Computed values

Q: What does r2SCAN+rVV10 give for a surface O atom (bonded to 2 Zr, and to Si of the adsorbate; 0.2 Å above the adsorbate-free surface's top heavy atom) beside reacted SiH2I2 (split into H2ISi (on O and Zr) and I (on Zr)) on bare monoclinic ZrO2(-111) (coverage 0.75 per nm²) (remark: other products may be lower)?
A: The shortest bond length O-Zr is 2.24 Å, the longest bond length O-Zr is 2.28 Å and the bond length O-Si (to the adsorbate) is 1.62 Å.